With GGA-PBE, we obtain for the palladium ditelluride (10$\bar{1}$0) surface (space group P$\bar{3}$m1) (film 14.0 angstroms in thickness) (remark: doubtful: it includes the strain energy of another functional's geometry) a surface energy of 0.34 J/m².
With r2SCAN meta-GGA, we obtain for the CoTi (110) surface (space group Pm$\bar{3}$m) (film 10.4 angstroms in thickness) (remark: doubtful: it includes the strain energy of another functional's geometry) a surface energy of 2.24 J/m².
With GGA-PBEsol, we obtain for the Sn$_{2}$PdAu (11$\bar{2}$0) surface (space group P$\bar{3}$m1) (film 4.2 angstroms in thickness) (remark: doubtful: it includes the strain energy of another functional's geometry) a surface energy of 0.83 J/m².
Calculations on the (010) surface of Ti2VCN2 (space group Immm) (8.3 Å film) with GGA-PBEsol yield a surface energy of 1.54 J/m².
With GGA-PBEsol, we obtain for the Ni$_{3}$Pd (110) surface (space group Pmmm) (film 8.3 angstroms in thickness) a surface energy of 1.99 J/m².
With PET-OMat-S (machine-learned potential), we obtain for the (010) surface of C54 TiSi2 (space group Fddd) (4.1 Å film) a surface energy of 1.89 J/m².
Calculations on the HgPt$_{3}$ (111) surface (space group Pm$\bar{3}$m) (film 9.3 angstroms in thickness) with GGA-PBEsol yield a surface energy of 1.26 J/m².
With PET-OMAD-S (machine-learned potential), we obtain for the gray arsenic (11$\bar{2}$0) surface (film 5.7 angstroms in thickness) a surface energy of 0.71 J/m².
With PET-OMAD-S (machine-learned potential), we obtain for the hexagonal palladium silicide (10$\bar{1}$0) surface (film 5.6 angstroms in thickness) a surface energy of 1.73 J/m².
Calculations on the SiGeO$_{4}$ (010) surface (space group Cmmm) (film 6.2 angstroms in thickness) with GGA-PBEsol (remark: doubtful: it includes the strain energy of another functional's geometry) yield a surface energy of 0.91 J/m².
With AM05, we obtain for the NbTaN (11$\bar{2}$0) surface (space group P3m1) (film 7.7 angstroms in thickness) (remark: doubtful: it includes the strain energy of another functional's geometry) a surface energy of 3.09 J/m².
With PET-OMat-S (machine-learned potential), we obtain for the Al$_{3}$PAs$_{2}$ (11$\bar{2}$0) surface (space group P3m1) (film 9.9 angstroms in thickness) a surface energy of 0.75 J/m².
With SevenNet-0 (machine-learned potential), we obtain for the CdCu$_{2}$Zr (110) surface (space group Fm$\bar{3}$m) (film 4.5 angstroms in thickness) a surface energy of 1.24 J/m².
With DFT-LDA, we obtain for the InYN$_{2}$ (001) surface (space group I4$_{1}$/amd) (film 7.0 angstroms in thickness) (remark: doubtful: it includes the strain energy of another functional's geometry) a surface energy of 1.27 J/m².
Calculations on the (001) surface of pyrite-type NiS2 (space group Pa-3) (5.5 Å film) with MACE-MPA-0 (machine-learned potential) yield a surface energy of 0.18 J/m².
Calculations on the AlInAs$_{2}$ (10$\bar{1}$0) surface (space group P$\bar{3}$m1) (film 13.3 angstroms in thickness) with SevenNet-l3i5 (machine-learned potential) yield a surface energy of 0.42 J/m².